Formula, Case, measured, Theory, Ionization energy [eV]
wurtzite GaSb, "(21-30)-oriented surface, GaSb-terminated, with GaSb beneath, from the bulk band edges", GaSb (F-43m): ionisation energy 4.91 eV, HSE06, 4.62